Formula & Space group & System & Functional & Remark & Result \\
\hline
wurtzite gallium mononitride & - & aluminum substituting for gallium paired with beryllium substituting for gallium, charge 0, spin 1/2, about Cs symmetry, nucleus: N with 4 Ga at 1.95 Å, 2.99 Å from the atom with the most spin, mean of 2 alike & HSE06 & - & isotropic ¹⁴N hyperfine coupling a 3.75 MHz; axial ¹⁴N hyperfine coupling b (A∥ = a + 2b) 2.42 MHz; quadrupole coupling eQVzz/h of ¹⁴N 0.20 MHz; field-gradient asymmetry η 0.21; net spin on the atom (in its Voronoi cell) 0.042 electrons; net s spin on the atom (in its PAW sphere) 0.002 electrons \\
a-ZrO$_{2}$-coated a-Al$_{2}$O$_{3}$ & - & O atom (bonded to 4 Zr at 2.08 to 2.36 Å; 2.3 Å from the defect's centre; 5.9 Å into the amorphous ZrO2 from the interface) at an O vacancy (charge 0; 5.6 Å into the amorphous ZrO2 from the interface) in a stack & HSE06 ΔSCF & atoms' shifts narrowly missed their lab check; one small model of the interface & core-level O 1s binding-energy shift (relative to the mean line inside the amorphous ZrO2 without the defect) 0.51 eV \\
germanium vacancy (V_Ge) near the interface of SiO$_{2}$ with (001)-oriented Si$_{0.5}$Ge$_{0.5}$ biaxially strained to match silicon & - & distance into Si$_{0.5}$Ge$_{0.5}$ from interface 1: 4.9 Å, first coordination shell of 2 Ge and 2 Si & HSE06 & one site in one model & net spin moment (charge state -1) 1 μB; shortest distance across the vacancy, Si-Ge (charge state -1) 2.87 Å; largest Hirshfeld spin of one atom, on Ge (charge state -1) 0.23 μB \\
reaction Zr(MeCp)2* → Zr(cyclo[C(CH2)CHCHCHCH])(MeCp)* + H* on Al-terminated D023-ZrAl3(110) & - & - & RPBE//rev-vdW-DF2 & - & activation barrier from the adsorbed reactant 1.41 eV \\
reaction dmap* → CH3N(CH3)CH2C(CH3)O* + H* on Ni-terminated δ-Ni2Si(100) (axes b < a < c) precovered with 15.3 Si per nm² & - & 1.05 nm² cell, dmap: 1-dimethylamino-2-propoxide & harmonic transition-state theory on optB88-vdW//rev-vdW-DF2 & the same calculation in rev-vdW-DF2 missed its lab check on clean surfaces' barriers; a structure isn't fully relaxed & log10 of the forward rate constant in s⁻¹ (200 °C) -6.8; log10 of the forward rate constant in s⁻¹ (300 °C) -3.2; log10 of the forward rate constant in s⁻¹ (400 °C) -0.7 \\
rutile SnO2 & P42/mnm & Al on Sn's site next to N on O's site, charge +4, C1 symmetry, local vibrational mode: the 4th highest of 6 found about its light atoms & r²SCAN & its lab check passed, but had no case like this; the defect has a further local mode, which wasn't calculated & isotope shift of the harmonic wavenumber (¹⁵N in place of ¹⁴N at the defect's N) -4.2 cm-1 \\
substrate-free ZrO$_{2}$ film 6 cation layers thick, cut parallel to the (101) plane of the tetragonal P42/nmc crystal & - & indices referred to a 3.6 × 3.6 × 5.2 Å cell, clean surfaces, 1 Zn substituting for Zr and 1 O vacancy per 45 Å² surface cell, dopants in the top cation layer & one-shot HSE06 on r2SCAN+rVV10 orbitals and geometries & not checked against measurements; the doped film is only metastable & solution energy (taking up wurtzite ZnO and giving off monoclinic ZrO2) 0.220 eV per Zn \\
Zn at the Σ11 (332)[1-10] symmetric tilt grain boundary in bcc Mo & - & substituting for Mo, 4.3 solute atoms per nm² & r²SCAN & - & shortest Zn-Mo distance 2.52 Å; Bader charge of the Zn solute -0.35 e; expansion normal to the boundary, relative to the clean one -0.13 Å \\